{"compound": "RhGa/β-Ga₂O₃(001) Schottky contact", "method": "r²SCAN with HSE06 band edges", "remark": "this method failed its lab check", "n-type Schottky barrier [eV]": 1.37, "p-type Schottky barrier [eV]": 2.81}
{"compound": "Zr₂Ga/CdS(0001̄) Schottky contact", "method": "r²SCAN with HSE06 band edges", "remark": "this method failed its lab check", "n-type Schottky barrier [eV]": 0.15, "p-type Schottky barrier [eV]": 2.01}